Formula  Case  Method  in-plane lateral strain [%]
WSeTe  ultrathin sheet, uniaxially strained in-plane by +2%, normal to a shortest lattice vector  PBEsol  -0.297